Computed values

When Hf substituting for Co (site 1 of 2) in C14 Laves phase Co2Ta (1 out of 24) is calculated with DFT (PBEsol) (remark: doubtful: two programs disagree under PBEsol), the net spin magnetisation per cell is 5.08 μB.
We ran DFT (PBEsol) on Mg substituting for Li in lithium peroxide (space group C2/m) (x_Mg = 12.5%) and found that its net spin magnetisation per cell is 1 μB and its maximum atom-resolved spin moment is 0.426 μB.
We ran DFT (PBEsol) on In substituting for Sn (site 2 of 2) in Sn3Ca9O2 (space group P-3m1) (1 out of 6) (remark: doubtful: the moment doesn't fit the electron count, so bands are partly filled on this k-mesh) and found that its net spin magnetisation per cell is 0.750 μB and its maximum atom-resolved spin moment is 0.071 μB.
We ran DFT (r2SCAN) on Hf substituting for Cu in delafossite YCuO2 (space group R-3m) (1 in 7) and found that its net spin magnetisation per cell is 1 μB and its maximum atom-resolved spin moment is 0.172 μB.
When Bi substituting for Se in InAg2BSe4 (space group I-4) (1 out of 16) is calculated with DFT (r2SCAN), the net spin magnetisation per cell is 1 μB.
We ran PBEsol+SOC on Ir substituting for Al in wurtzite AlN (space group P63mc) (1 in 24) and found that its net spin magnetisation per cell is 1.962 μB and its maximum absolute m_orb over all atomic sites is 0.263 μB.
When Pd substituting for Au in Au2Ni (space group I4/mmm) (1 out of 18) is calculated with N12 (remark: doubtful), the net spin magnetisation per cell is 0.015 μB.
When H substituting for O (site 1 of 3) in Bi2SO6 (space group C2/c) (x_H = 2.78%) is calculated with DFT (r2SCAN), the net spin magnetisation per cell is 1 μB.
We ran DFT (r2SCAN) on Bi substituting for Se (site 1 of 4) in Al2Zn3Se6 (space group R3) (1 out of 24) and found that its net spin magnetisation per cell is 1 μB and its maximum atom-resolved spin moment is 0.222 μB.
When Zn substituting for In in Pb2InI5 (space group Fmmm) (1 out of 4) is calculated with DFT (PBEsol), the net spin magnetisation per cell is 1 μB and the maximum atom-resolved spin moment is 0.495 μB.
When Cu substituting for Pd (site 3 of 4) in Pd9MnCr2 (space group P4/mmm) (1 out of 36) is calculated with EV93 (remark: doubtful), the net spin magnetisation per cell is 41.4 μB.
We ran hybrid DFT (HSE06) on Cd substituting for Ni in NiPtFe2N (space group P4/mmm) (1 out of 6) and found that its net spin magnetisation per cell is 39.63 μB and its maximum atom-resolved spin moment is 3.257 μB.
We ran r²SCAN+rVV10 on a neutral Sc-on-Co antisite defect in SnCoSc2O6 (space group R3) (40-atom supercell) and found that its net spin magnetisation per cell is 8 μB and its maximum atom-resolved spin moment is 2.412 μB.
We ran DFT (r2SCAN) on vanadium substituting for Al in rhombohedral perovskite AlBiO3 (x_V = 12.5%) and found that its net spin magnetisation per cell is 2 μB and its maximum atom-resolved spin moment is 1.612 μB.
We ran r²SCAN+D3(BJ)-ATM on Bi substituting for Ti in TiHf2SiO8 (space group I-4m2) (1 out of 4) and found that its net spin magnetisation per cell is 1 μB and its maximum atom-resolved spin moment is 0.324 μB.
When a neutral missing H atom (site 4 of 4) in alpha′-aluminum hydride (72-atom supercell) is calculated with DFT (r2SCAN), the net spin magnetisation per cell is 1 μB and the maximum atom-resolved spin moment is 0.034 μB.
We ran HSEsol on a neutral missing Al atom (4-fold site) in Al2Ga5N5P2 (space group P1) (28-atom supercell) (remark: doubtful) and found that its net spin magnetisation per cell is 0.333 μB and its maximum atom-resolved spin moment is 0.113 μB.
When Pd substituting for Al in double perovskite strontium aluminum tantalate (1 out of 4) is calculated with DFT (r2SCAN), the net spin magnetisation per cell is 0.925 μB and the maximum atom-resolved spin moment is 0.645 μB.
When a neutral missing Sc atom (site 2 of 5) in InSc5Y2N8 (space group R3m) (48-atom supercell) is calculated with DFT (PBEsol) (remark: doubtful: the moment doesn't fit the electron count, so bands are partly filled on this k-mesh), the net spin magnetisation per cell is 1.625 μB and the maximum atom-resolved spin moment is 0.254 μB.
When a neutral O interstitial in NaTi2Cl6 (space group P-31m) (27-atom cell) is calculated with MGGAC, the net spin magnetisation per cell is 6.999 μB and the maximum atom-resolved spin moment is 1.291 μB.
When Ga substituting for Zn in Zn3Si3WO12 (space group R3) (1 out of 6) is calculated with DFT (r2SCAN), the net spin magnetisation per cell is 1 μB and the maximum atom-resolved spin moment is 0.417 μB.
We ran DFT (PBEsol) on Sn substituting for As (site 4 of 4) in Al2In3PAs4 (space group Imm2) (1 out of 20) (remark: doubtful) and found that its net spin magnetisation per cell is 0.249 μB and its maximum atom-resolved spin moment is 0.036 μB.
When In substituting for Ni in FePt2Ni (space group P4/mmm) (1 in 8) is calculated with DFT (r2SCAN) (remark: doubtful), the net spin magnetisation per cell is 39.68 μB.
When Pt substituting for Li (site 1 of 3) in Li7TaO6 (space group R3) (1 in 28) is calculated with DFT (PBEsol), the net spin magnetisation per cell is 1 μB and the maximum atom-resolved spin moment is 0.493 μB.
When Nb substituting for Si (site 2 of 4) in SiO2 (space group P1) (1 in 16) is calculated with MS-B86bl, the net spin magnetisation per cell is 1 μB and the maximum atom-resolved spin moment is 0.711 μB.
We ran DFT (r2SCAN) on Cd substituting for Sc in delafossite ScCuO2 (space group R-3m) (1 in 13) and found that its net spin magnetisation per cell is 1 μB and its maximum atom-resolved spin moment is 0.104 μB.
We ran DFT (PBEsol) on a neutral missing Sr atom (site 1 of 2) in SnCaSr2Te4 (space group P2/m) (32-atom supercell) (remark: doubtful) and found that its net spin magnetisation per cell is 0.473 μB and its maximum atom-resolved spin moment is 0.039 μB.
We ran DFT (PBEsol) on a neutral Te-on-In antisite defect in In2BaTe4 (space group I422) (28-atom supercell) (remark: doubtful: the moment doesn't fit the electron count, so bands are partly filled on this k-mesh) and found that its net spin magnetisation per cell is 0.611 μB and its maximum atom-resolved spin moment is 0.134 μB.
We ran MS1 on Pd substituting for Cr in rock-salt CrN (space group Fm-3m) (1 in 16) (remark: not the ground state; doubtful) and found that its net spin magnetisation per cell is 43.84 μB.
When Bi substituting for S in CuSrSF (space group P4/nmm) (1 out of 8) is calculated with WC (remark: doubtful), the net spin magnetisation per cell is 0.004 μB and the maximum atom-resolved spin moment is 0.000 μB.
When Mn substituting for Cu in SnHgCu2Te4 (space group I-42m) (1 out of 8) is calculated with DFT (r2SCAN) (remark: doubtful: the moment doesn't fit the electron count, so bands are partly filled on this k-mesh), the net spin magnetisation per cell is 4.903 μB and the maximum atom-resolved spin moment is 4.317 μB.
When Sr substituting for In in indium antimonide (1 out of 16) is calculated with DFT (r2SCAN) (remark: doubtful), the net spin magnetisation per cell is 0.219 μB and the maximum atom-resolved spin moment is 0.015 μB.